compound	space group	method	number of electrons in occupied 5d states per Pt atom	Pt 5d-band center vs. EF (occupied states) [eV]	number of electrons in occupied 4d states per Ag atom	Ag 4d-band center vs. EF (occupied states) [eV]
orthorhombic PtAg5	Cmmm	r2SCAN	9.4	-2.20	9.9	-4.58